DFT results

With r2SCAN on r2SCAN+rVV10 geometries, we obtain for 2H-MoTe2 (P63/mmc) substitutionally doped with selenium to 5.4×10²⁰ cm⁻³ (2.08% of the tellurium sites) (bulk layered host at its undoped r2SCAN+rVV10 lattice constants, regularly spaced neutral dopants, without spin-orbit effects) (remark: the same calculation in HSE06 missed its lab check) a calculated change in the band gap on doping (between the host-like band edges) of 0.001 eV.

With r²SCAN, we obtain for AlSb (F-43m) with Cd on 1.56% of the Al sites (2.7×10²⁰ cm⁻³) (periodic array of neutral dopants, at the undoped r2SCAN+rVV10 lattice, no spin-orbit coupling) (remark: the same calculation in HSE06 missed its lab check) a calculated change in the band gap on doping (between the host-like band edges) of -0.053 eV.

Calculations on F-43m CdTe containing 9.0×10²⁰ cm⁻³ of As_Te defects (6.25% of Te sites) (ordered neutral dopants, r2SCAN+rVV10 lattice parameters of the pristine host, spin-orbit coupling neglected) with LAK on r2SCAN geometries (remark: the same calculation in HSE06 missed its lab check) yield a calculated change in the band gap on doping (between the host-like band edges) of -0.097 eV.

Calculations on F-43m SiGe containing 7.3×10²⁰ cm⁻³ of O_Si defects (3.12% of Si sites) (chemically ordered alloy, ordered neutral dopants, lattice constants fixed at pristine r2SCAN values, dopant site symmetry 3m, SOC neglected) with TASK on r2SCAN geometries (remark: not checked against measurements; another form is close in energy, and other methods may prefer it; other states lie between the host-like edges) yield a calculated change in the band gap on doping (between the host-like band edges) of 0.217 eV.

With HSE06 on r2SCAN geometries, we obtain for F-43m AlSb containing 5.4×10²⁰ cm⁻³ of Te_Sb defects (3.12% of Sb sites) (ordered neutral dopants, r2SCAN+rVV10 lattice parameters of the pristine host, spin-orbit coupling neglected) (remark: this method missed its lab check) a calculated change in the band gap on doping (between the host-like band edges) of -0.008 eV.

With r²SCAN, we obtain for GaAs (F-43m) with Sc on 3.12% of the Ga sites (6.9×10²⁰ cm⁻³) (periodic array of neutral dopants, at the undoped r2SCAN lattice, no spin-orbit coupling) (remark: the same calculation in HSE06 missed its lab check) a calculated change in the band gap on doping (between the host-like band edges) of 0.120 eV.

Calculations on AlSb (F-43m) with 6.25% of the Al atoms replaced by Zn (1.1×10²¹ cm⁻³) (ordered neutral dopants, r2SCAN+rVV10 lattice parameters of the pristine host, spin-orbit coupling neglected) with LAK on r2SCAN geometries (remark: the same calculation in HSE06 missed its lab check) yield a calculated change in the band gap on doping (between the host-like band edges) of -0.060 eV.

Calculations on β-Ga2O3 (C2/m) with Mn on 8.33% of the Ga sites (3.2×10²¹ cm⁻³) (periodic array of neutral dopants, site beside 6 O, at the undoped r2SCAN lattice, site symmetry m, no spin-orbit coupling) with LAK on r2SCAN geometries (remark: not checked against measurements; another form is close in energy, and other methods may prefer it; other states lie between the host-like edges) yield a calculated change in the band gap on doping (between the host-like band edges) of 0.200 eV.

With LAK on r2SCAN geometries, we obtain for cubic SrTiO3:Nb (Pm-3m) with Nb_Ti on 3.7% of Ti sites, 6.2×10²⁰ cm⁻³ (periodically repeated neutral dopants, lattice constants fixed at the undoped r2SCAN values, no SOC) (remark: the same calculation in HSE06 missed its lab check; forms that distort the whole host were lower) a calculated change in the band gap on doping (between the host-like band edges) of 0.051 eV.

With TASK on r2SCAN geometries, we obtain for β-Ga2O3 (space group C2/m) doped with 1.6×10²¹ cm⁻³ Re (4.17% substitution on the Ga sublattice) (periodically repeated neutral dopants, site with 6 O neighbors and point symmetry m, r2SCAN lattice constants of the pristine host, no SOC) (remark: the same calculation in HSE06 missed its lab check; dopant states pin the Fermi level, so the carrier count is an estimate) a calculated change in the band gap on doping (between the host-like band edges) of 0.087 eV.

Calculations on Si-substituted cubic BN (F-43m) ([Si] = 1.3×10²¹ cm⁻³, 1.56% of B sites) (periodically repeated neutral dopants, lattice constants fixed at the undoped r2SCAN values, no SOC) with LAK on r2SCAN geometries (remark: the same calculation in HSE06 missed its lab check) yield a calculated change in the band gap on doping (between the host-like band edges) of -0.145 eV.

Calculations on La-doped InGaZnO4 (R3m, 11.1% of In sites substituted, 1.4×10²¹ cm⁻³) (non-SOC calculation, crystal with distinct Ga and Zn layers, ordered array of charge-neutral dopants, undoped lattice constants from r2SCAN) with LAK on r2SCAN geometries (remark: the same calculation in HSE06 missed its lab check) yield a calculated change in the band gap on doping (between the host-like band edges) of 0.161 eV.

Calculations on wurtzite CdSe, space group P6₃mc (No. 186), doped with Ga at 2.78% of the Cd sites (4.9×10^20 cm^-3) (ordered neutral dopants, r2SCAN+rVV10 lattice parameters of the pristine host, spin-orbit coupling neglected) with TASK on r2SCAN geometries (remark: the same calculation in HSE06 missed its lab check) yield a calculated change in the band gap on doping (between the host-like band edges) of -0.129 eV.

Calculations on GaAlAs2 in the P-4m2 structure with 12.5% C occupancy of the Al sublattice (1.4×10²¹ cm⁻³) (ordered-alloy model without spin-orbit coupling, periodic arrangement of neutral dopant atoms, undoped bulk r2SCAN cell dimensions) with TASK on r2SCAN geometries (remark: not checked against measurements) yield a calculated change in the band gap on doping (between the host-like band edges) of -0.148 eV.

Calculations on heavily boron-doped GaN (P63mc, 2.78% of the gallium replaced, 1.2×10²¹ dopant atoms/cm³) (periodically repeated neutral dopants, lattice constants fixed at the undoped r2SCAN values, no SOC) with TASK on r2SCAN geometries (remark: the same calculation in HSE06 missed its lab check) yield a calculated change in the band gap on doping (between the host-like band edges) of -0.065 eV.

Calculations on In2O3 (Ia-3) with F on 1.04% of the O sites (4.8×10²⁰ cm⁻³) (periodic array of neutral dopants, at the undoped r2SCAN lattice, no spin-orbit coupling) with LAK on r2SCAN geometries (remark: the same calculation in HSE06 missed its lab check) yield a calculated change in the band gap on doping (between the host-like band edges) of -0.026 eV.

Calculations on InAlP2 (P-4m2) with Si on 6.25% of the Al sites (6.8×10²⁰ cm⁻³) (ordered alloy, periodic array of neutral dopants, at the undoped r2SCAN lattice, no spin-orbit coupling) with TASK on r2SCAN geometries (remark: the same calculation in HSE06 missed its lab check; the band edge that is followed isn't the host's outermost in this method) yield a calculated change in the band gap on doping (between the host-like band edges) of -0.051 eV.

Calculations on F-43m ZnTe containing 2.8×10²⁰ cm⁻³ of Br_Te defects (1.56% of Te sites) (ordered neutral dopants, r2SCAN+rVV10 lattice parameters of the pristine host, spin-orbit coupling neglected) with TASK on r2SCAN geometries (remark: the same calculation in HSE06 missed its lab check) yield a calculated change in the band gap on doping (between the host-like band edges) of -0.133 eV.

Calculations on P-doped In2O3 (Ia-3, 6.25% of In sites substituted, 1.9×10²¹ cm⁻³) (dopants: neutral and periodic, site neighbors: 6 O, lattice: undoped r2SCAN, site symmetry: 2, SOC: off) with HSE06 on r2SCAN geometries (remark: this method missed its lab check; the host is distorted throughout the cell; its carriers just fill a band of the ordered array, and might be free in a random alloy) yield a calculated change in the band gap on doping (between the host-like band edges) of -0.319 eV.

With HSE06 on r2SCAN geometries, we obtain for Re-doped InGaZnO4 (R3m, 11.1% of In sites substituted, 1.4×10²¹ cm⁻³) (non-SOC calculation, crystal with distinct Ga and Zn layers, ordered array of charge-neutral dopants, undoped lattice constants from r2SCAN) (remark: this method missed its lab check) a calculated change in the band gap on doping (between the host-like band edges) of -0.099 eV.

With r²SCAN, we obtain for Zn2SnO4 (P4122) with Ta replacing 25% of the Sn atoms, i.e. 3.1×10²¹ Ta atoms per cm³ (periodically repeated neutral dopants, lattice constants fixed at the undoped r2SCAN values, no SOC) (remark: the same calculation in HSE06 missed its lab check) a calculated change in the band gap on doping (between the host-like band edges) of 0.283 eV.

Calculations on 2H-MoS2 (P63/mmc) substitutionally doped with titanium to 3.7×10²⁰ cm⁻³ (2% of the molybdenum sites) (bulk layered host at its undoped r2SCAN+rVV10 lattice constants, regularly spaced neutral dopants, without spin-orbit effects) with TASK on r2SCAN+rVV10 geometries (remark: not checked against measurements; the band edge that is followed isn't the host's outermost in this method; its carriers just fill a band of the ordered array, and might be free in a random alloy) yield a calculated change in the band gap on doping (between the host-like band edges) of -0.087 eV.

Calculations on F-43m ZnTe containing 2.8×10²⁰ cm⁻³ of Al_Zn defects (1.56% of Zn sites) (ordered neutral dopants, r2SCAN+rVV10 lattice parameters of the pristine host, spin-orbit coupling neglected) with LAK on r2SCAN geometries (remark: the same calculation in HSE06 missed its lab check) yield a calculated change in the band gap on doping (between the host-like band edges) of -0.028 eV.

Calculations on AlAs (F-43m) with Mg on 3.12% of the Al sites (6.8×10²⁰ cm⁻³) (periodic array of neutral dopants, at the undoped r2SCAN lattice, no spin-orbit coupling) with LAK on r2SCAN geometries (remark: the same calculation in HSE06 missed its lab check) yield a calculated change in the band gap on doping (between the host-like band edges) of -0.031 eV.